First-principles data

crystal & system & functional & remark & relative energy of the parent bulk polymorph, referenced to bulk monoclinic P21/c [meV per cation] \\
\hline
t-ZrO$_2$ (112) slab in vacuum (P42/nmc, 8 cation layers) & clean (1×2) slab, indexed to a 3.6 Å × 3.6 Å × 5.2 Å cell & PBEsol on r²SCAN+rVV10 geometries & not checked against measurements & 78.7 \\
freestanding (101)-oriented HfO$_2$ thin film 7 cation layers thick, cut from the ferroelectric orthorhombic Pca2_1 phase & bulk polarization along c, pristine surfaces & PBEsol on r²SCAN+rVV10 geometries & not checked against measurements & 60.0 \\